Simulation summary

At the rev-vdW-DF2 level, NH2 adsorbed on the Mo(321) surface precovered with 9.0 × 10^14 C atoms/cm² (1.11 nm² cell) (remark: the surface itself rearranges; the layer rearranges into a higher form than its reference, and a lower one may exist; the search may have missed a lower arrangement of the layer; may include a further rebuilding of the surface) shows a shortest N–Mo bond length between adsorbate and surface of 2.17 angstrom and a N-H bond length of the adsorbed species of 1.02 angstrom.